Calculated properties

Within r²SCAN ΔSCF, a Ga atom (neighbours O at 1.86, 1.88, 1.94 and 2.17 Å; H at 1.64 Å; nearest metal Ga at 3.00 Å; 1.64 Å from the defect) at an O vacancy holding one H (charge -1; as H on metal; the missing O was bonded to 1 In and 2 Ga; nearest metals In at 1.8 Å, Ga at 1.8 Å, Ga at 2.4 Å, Ga at 3.2 Å and Ga at 3.3 Å) in amorphous phase of In-Ga-Zn-O with 1:4:1 cation stoichiometry (remark: not checked against measurements; a learned potential made the glass; metals trap two of the electrons, and in HSE06 such forms are almost never as stable as charge +1; without the cell's charged background, about 0.2 eV higher per unit of positive charge) is found to have a ΔE<sub>B</sub>(Ga 2p) with respect to the pristine-film Ga average of -0.52 eV.
Within HSE06 ΔSCF on r²SCAN geometries, a Ga atom (with a share of the trapped electrons; neighbours O at 1.91, 2.03, 2.05 and 2.19 Å; nearest metal Ga at 2.51 Å; 1.6 Å from the defect) at an O vacancy (charge 0; the missing O was bonded to 3 Ga; nearest metals Ga at 1.6 Å, Ga at 1.6 Å, Ga at 2.7 Å, Ga at 3.1 Å and Ga at 3.6 Å) in amorphous-phase Ga<sub>2</sub>O<sub>3</sub> (remark: not checked against measurements; a learned potential made the glass) is found to have a ΔE<sub>B</sub>(Ga 2p) with respect to the pristine-film Ga average of -0.40 eV.
Within PBEsol ΔSCF on r²SCAN geometries, a vacancy–Sn defect pair (v<sub>As</sub>–Sn<sub>Ga</sub>) in zinc-blende gallium arsenide (charge +2, atom: Ga with 3 As at 2.40 Å, 2.9 Å from the defect) (remark: such values missed their lab check, which had only other elements; one k-point can split like atoms by about 0.3 eV; less sure, as charge may have moved towards the hole) is found to have a ΔE<sub>B</sub>(Ga 2p) relative to the perfect crystal of 0.81 eV.
A Ga atom (with a share of the trapped electrons; neighbours O at 1.85, 1.88 and 2.09 Å; nearest metal Ga at 2.52 Å; 1.67 Å from the defect) at an O vacancy holding one H (charge -1; as H on metal; the missing O was bonded to 2 Ga and 1 Zn; nearest metals Ga at 1.2 Å, Ga at 1.7 Å, Zn at 2.7 Å, Ga at 3.5 Å and Zn at 3.6 Å) in non-crystalline Ga-Zn oxide of metal composition Ga:Zn = 1:1 was studied in LAK ΔSCF on r²SCAN geometries (remark: not checked against measurements; a learned potential made the glass; metals trap two of the electrons; without the cell's charged background, about 0.2 eV higher per unit of positive charge), where its ΔE<sub>B</sub>(Ga 2p) with respect to the pristine-film Ga average equals 0.06 eV.
Within r²SCAN ΔSCF, the nearest metal to an H on metal at interstitial H (charge -1) in non-crystalline In-Ga oxide of metal composition In:Ga = 1:2 (remark: not checked against measurements; a learned potential made the glass; without the cell's charged background, about 0.2 eV higher per unit of positive charge; some sites include a lasting rearrangement of the glass; most sites probably have a lower form) is found to have a Ga 2p XPS binding-energy shift from the element's average in the defect-free film (mean over 22 Ga-occupied sites) of -0.29 eV, a Ga 2p CLS (min. of 22 Ga sites, site BE minus average Ga BE in the defect-free film) of -0.59 eV, a Ga 2p BE shift vs. the defect-free film's Ga mean (highest of 22 sites occupied by Ga) of 0.12 eV, a mean Ga 2p binding-energy shift of the 8 sites coordinated by 3 O and 1 H, referenced to the mean for Ga in the defect-free film of -0.33 eV, a mean Ga 2p binding-energy shift of the 12 sites coordinated by 4 O and 1 H, referenced to the mean for Ga in the defect-free film of -0.28 eV and an In 3d XPS binding-energy shift from the element's average in the defect-free film (mean over 10 In-occupied sites) of -0.10 eV.
A Ga atom (bonded to 3 N at 1.93 to 1.97 Å; 1.9 Å from the defect's centre; 1.7 Å into the GaN from the interface at the N face (000-1) of GaN) at an N vacancy (charge +1; 0.9 Å into the GaN from the interface at the N face (000-1) of GaN) in a stack of Al<sub>2</sub>O<sub>3</sub> on (0001) GaN was studied in HSE06 ΔSCF (remark: atoms' shifts narrowly missed their lab check; one small model of the interface; the glass has partly ordered), where its Ga 2p binding energy shift with respect to the same atom without the defect equals 0.48 eV.
A Ga atom (bonded to 4 O at 1.84 to 1.90 Å; 2.0 Å from the defect's centre; 1.8 Å into the amorphous InGa3Zn2O8 from the interface) at C on O's site with added H (charge +7; 2.9 Å into the amorphous InGa3Zn2O8 from the interface) in a stack of amorphous HfO2 on amorphous InGa3Zn2O8 was studied in r²SCAN ΔSCF on HSE06 geometries (remark: atoms' shifts narrowly missed their lab check; one small model of the interface; includes a wider rearrangement of the stack; an unsure alignment; atoms move off their sites), where its Ga 2p XPS peak shift toward higher binding energy from the average position inside the amorphous InGa<sub>3</sub>Zn<sub>2</sub>O<sub>8</sub> before the defect is introduced equals 1.40 eV.
The metal atom (of those within 4 Å) whose 1s level changes most at interstitial H (charge +1) in amorphous phase of In-Ga-Zn-O with 3:1:1 cation stoichiometry was studied in r²SCAN ΔSCF (remark: not checked against measurements; a learned potential made the glass; without the cell's charged background, about 0.2 eV higher per unit of positive charge), where its Ga 2p XPS binding-energy shift from the element's average in the defect-free film (mean over 4 Ga-occupied sites) equals 0.15 eV, its Ga 2p CLS (min. of 4 Ga sites, site BE minus average Ga BE in the defect-free film) equals 0.00 eV and its Ga 2p BE shift vs. the defect-free film's Ga mean (highest of 4 sites occupied by Ga) equals 0.28 eV.
Within LAK ΔSCF on r²SCAN geometries, a Ga atom (neighbours O at 1.83, 1.84 and 1.85 Å; H at 1.62 Å; nearest metal Ga at 3.19 Å; 1.62 Å from the defect) at an O vacancy holding one H (charge +1; as H on metal; the missing O was bonded to 2 In and 2 Ga; nearest metals Ga at 1.9 Å, In at 2.3 Å, Ga at 2.5 Å, In at 2.8 Å and Ga at 3.6 Å) in amorphous phase of In-Ga-Zn-O with 2:3:1 cation stoichiometry (remark: not checked against measurements; a learned potential made the glass; without the cell's charged background, about 0.2 eV higher per unit of positive charge) is found to have a ΔE<sub>B</sub>(Ga 2p) with respect to the pristine-film Ga average of -0.26 eV.
Within HSE06 ΔSCF on r²SCAN geometries, a Ga atom (neighbours O at 1.80, 1.83, 1.86 and 1.89 Å; nearest metal Zn at 3.06 Å) in amorphous In-Ga-Zn oxide (In:Ga:Zn = 2:1:2) (defect-free, quenched sample 7) (remark: not checked against measurements; a learned potential made the glass) is found to have a ΔE<sub>B</sub>(Ga 2p) with respect to the pristine-film Ga average of 0.14 eV.
A Ga atom (with a share of the trapped electrons; neighbours O at 1.87, 1.89 and 1.90 Å; nearest metal Ga at 2.63 Å; 1.45 Å from the defect) at an O vacancy (charge 0; the missing O was bonded to 3 Ga; nearest metals Ga at 1.4 Å, Ga at 1.6 Å, Ga at 2.0 Å, Zn at 3.4 Å and Ga at 3.5 Å) in amorphous Ga-Zn oxide (Ga:Zn = 2:1) was studied in LAK ΔSCF on r²SCAN geometries (remark: not checked against measurements; a learned potential made the glass), where its ΔE<sub>B</sub>(Ga 2p) with respect to the pristine-film Ga average equals -0.45 eV.
Within LAK ΔSCF on r²SCAN geometries, a Ga atom (neighbours O at 1.84, 1.86 and 1.91 Å; H at 1.58 Å; nearest metal Zn at 2.96 Å; 1.58 Å from the defect) at an O vacancy holding one H (charge +1; as H on metal; the missing O was bonded to 1 Ga and 3 Zn; nearest metals Ga at 1.7 Å, Zn at 2.2 Å, Zn at 2.3 Å, Zn at 2.6 Å and Zn at 3.4 Å) in non-crystalline Ga-Zn oxide of metal composition Ga:Zn = 1:2 (remark: not checked against measurements; a learned potential made the glass; without the cell's charged background, about 0.2 eV higher per unit of positive charge) is found to have a ΔE<sub>B</sub>(Ga 2p) with respect to the pristine-film Ga average of 0.05 eV.
Within HSE06 ΔSCF on r²SCAN geometries, a Ga atom (neighbours O at 1.79, 1.84, 1.88 and 1.88 Å; nearest metal Zn at 2.87 Å) in amorphous phase of In-Ga-Zn-O with 2:1:3 cation stoichiometry (defect-free, quenched sample 4) (remark: not checked against measurements; a learned potential made the glass) is found to have a ΔE<sub>B</sub>(Ga 2p) with respect to the pristine-film Ga average of 0.01 eV.
Within HSE06 ΔSCF, a Ga atom (bonded to 4 O at 1.79 to 1.88 Å; 3.1 Å from the defect's centre; 0.3 Å into the amorphous InGaZnO4 from the interface) at an O vacancy with added H (charge +3; 2.1 Å into the amorphous InGaZnO4 from the interface) in a stack of bilayer of a-Al<sub>2</sub>O<sub>3</sub> on top of a-InGaZnO<sub>4</sub> (remark: atoms' shifts narrowly missed their lab check; one small model of the interface; includes a wider rearrangement of the stack; an unsure alignment; atoms move off their sites; the passivant doesn't stay bonded at the defect) is found to have a Ga 2p binding energy shift with respect to the same atom without the defect of 0.65 eV.
Within LAK ΔSCF on r²SCAN geometries, a Ga atom (neighbours O at 1.76, 1.82, 1.85 and 1.88 Å; nearest metal Ga at 3.05 Å; 2.88 Å from the defect) at an O vacancy (charge +2; the missing O was bonded to 2 Ga; nearest metals Ga at 2.7 Å, Ga at 2.7 Å, Ga at 2.9 Å, Ga at 2.9 Å and Ga at 3.4 Å) in non-crystalline In-Ga oxide of metal composition In:Ga = 1:5 (remark: not checked against measurements; a learned potential made the glass; includes a lasting rearrangement of the glass; without the cell's charged background, about 0.2 eV higher per unit of positive charge) is found to have a ΔE<sub>B</sub>(Ga 2p) with respect to the pristine-film Ga average of -0.51 eV.